1. In3Ga4AlAs8 in Pm: r2SCAN+rVV10 (remark: doubtful: it includes the strain energy of another functional's geometry) formation energy -0.4 eV/atom
2. monoclinic CaOF in C2/m, no. 12: RPA@r2SCAN formation energy -3.2 eV/atom